Computed values

| formula | symmetry | system | method | remark | result |
|---|---|---|---|---|---|
| tetragonal PtTa | P4/nmm, tetragonal | Pd on the Pt site (PdPt), on 1 of 16 sublattice sites | hybrid DFT (HSE06) | doubtful: it includes the strain energy of another functional's geometry | energy of substitution 0.5 eV |
| tetragonal BaH5O3Br | P4/nmm, tetragonal | Te on the Br site (TeBr), on 1 of 4 sublattice sites | PET-OMat-S+D3(BJ) (machine-learned potential) | - | energy of substitution 3.2 eV |
| trigonal IrGe4 | P3121, trigonal | Bi on the Ge site (BiGe) (site 2 of 3), on 1 of 24 sublattice sites | DFT (r2SCAN) | - | energy of substitution 0.7 eV |
| tetragonal ZnPd5Hf | P4/mmm, tetragonal | neutral Pd self-interstitial (Pd_i), 28 atoms per supercell | r2SCAN+SOC | - | N(E) within ~0.4 eV of EF 0.459 states/eV per atom |
| MnGaGe | P4/nmm | Cu substituting for Ga, 1 in 8 | DFT (r2SCAN) | - | N(E) within ~0.4 eV of EF 0.338 states/eV per atom; spin polarization P close to the Fermi level 15.68 %; total magnetization of the cell 16.92 Bohr magnetons; highest spin magnetic moment among all atomic sites 2.320 Bohr magnetons |
| monoclinic BiSc5Sb3Te | Cm, monoclinic | - | MACE-MPA-0 (machine-learned potential) | - | polycrystalline shear wave velocity 2.616 km/s; Debye temperature ΘD from the average sound velocity 291.5 K |
| tetragonal WZr2Si2 | P4/mbm, tetragonal | - | PET-OMAD-S (machine-learned potential) | - | Voigt–Reuss–Hill shear modulus 94.68 GPa; polycrystalline Young's modulus (Hill) 237.9 GPa; elastic stiffness coefficient c11 286.9 GPa; elastic stiffness coefficient c12 136.7 GPa; elastic stiffness coefficient c13 106.4 GPa; elastic stiffness coefficient c33 215.8 GPa |
| PdNi2Al3 | P4/mmm | (101) surface, 11.1 Å film | DFT (r2SCAN) | - | N(E) within ~0.2 eV of EF 0.448 states/eV per atom |
| monoclinic Sn3Pb3SeTe5 | P2/m, monoclinic | Al on the Pb site (AlPb) (next to 6 Te), on 1 of 6 sublattice sites | DFT (LDA) | - | energy of substitution 0.5 eV |
| cubic AlMn4W | F-43m, cubic | - | hybrid DFT (HSE06) | - | N(E) within ~0.4 eV of EF 0.396 states/eV per atom; spin polarization P close to the Fermi level -39.82 %; highest spin magnetic moment among all atomic sites 3.982 Bohr magnetons |
| Hg5S2Se2Te | I-4m2 | (100) surface, 8.7 Å film | DFT (LDA) | - | ionization energy 5.3 eV |
| Ga3Al2N4P | Cm | neutral Ga vacancy (site 3 of 3), 30-atom cell | DFT-PBEsol | doubtful | computed largest energy gap near the Fermi level 0.732 eV |
| rhombohedral La8GeSe4S3 | R-3m, rhombohedral | neutral Ge self-interstitial (Ge_i), 32-atom host supercell, chemical potentials taken from the elemental phases | hybrid DFT (HSE06) | doubtful: it includes the strain energy of another functional's geometry | formation energy E_f 2.2 eV |
| monoclinic Sn2Si5C | Pm, monoclinic | B on the C site (BC), on 1 of 4 sublattice sites | hybrid DFT (HSE06) | - | N(E) within ~0.4 eV of EF 0.126 states/eV per atom |
| tetragonal SnTiZr2 | P4/mmm, tetragonal | - | r2SCAN+SOC | - | N(E) within ~0.4 eV of EF 1.200 states/eV per atom |
| trigonal ordered PbSn2S1.5Se1.5 (10-10) surface | P-3m1, trigonal | film thickness 7.2 Å | hybrid DFT (HSE06) | - | computed energy gap 0.9 eV |
| tetragonal Zn2La4O | I4/mmm, tetragonal | - | DFT-PBEsol | - | bulk modulus K 60 GPa |
| orthorhombic TiS5 | Cmcm, orthorhombic | - | PBEsol+DMFT | - | max. long-lived d moment (PM state) 0.000 Bohr magnetons; largest instantaneous d-shell magnetic moment 1.487 Bohr magnetons |
| monoclinic ordered InSbS1.5Te1.5 | Pm, monoclinic | nanosheet, 2L | DFT (LDA) | - | computed energy gap 0.0 eV |
| Bi2NiF8 | - | neutral Bi vacancy (VBi) in a sheet, 33 atoms per supercell | HISS | doubtful | ionization energy 9.8 eV |
| NbV5W4 | P4/mmm | (110) surface, 4.3 Å film | hybrid DFT (HSE06) | - | vacuum work function 4.7 eV |
| Ni2AlO4 | I41/amd | Sn substituting for Al, 1 in 4 | r2SCAN+rVV10 | - | N(E) within ~0.4 eV of EF 0.427 states/eV per atom; spin polarization P close to the Fermi level 77.03 %; total magnetization of the cell 13 Bohr magnetons; highest spin magnetic moment among all atomic sites 1.470 Bohr magnetons |
| tetragonal ordered Zr0.5Ti0.5Fe | P4/mmm, tetragonal | - | OFR2 | doubtful: the average over energy may be far from the value at the Fermi level itself, and can even change the other way | N(E) within ~0.4 eV of EF 0.592 states/eV per atom |
| tetragonal RhTa (101) surface | P4/mmm, tetragonal | film thickness 4.6 Å | HISS+SOC | doubtful: it includes the strain energy of another functional's geometry | surface energy σ 2.5 J m⁻² |